DFT results

At the rev-vdW-DF2 level, the SiH3Cl* → SiH2Cl* + H* step on a CoSi(100) slab with Co/Si termination and 1.3 iPr-amd per nm² already adsorbed (1.56 nm² cell, iPr-amd: N,N'-diisopropylacetamidinate) shows a Si-H distance in the transition state (breaking bond) of 2.53 Å, a magnitude of the transition state's imaginary frequency (rigid slab) of 456 cm-1, a net Bader charge on the adsorbate in the transition state of -0.39 e and a zero-point correction to the forward barrier of -0.07 eV.

At the rev-vdW-DF2 level, Si2H6* → SiH3SiH2* + H* over Si-terminated CoSi2(111) in the presence of 0.7 iPr-DAD per nm² (1.49 nm² cell, iPr-dad: 1,4-diisopropyl-1,4-diazabutadiene) shows a Si-H distance in the transition state (breaking bond) of 1.65 Å, a magnitude of the transition state's imaginary frequency (rigid slab) of 279 cm-1, a net Bader charge on the adsorbate in the transition state of -0.15 e and a zero-point correction to the forward barrier of -0.07 eV.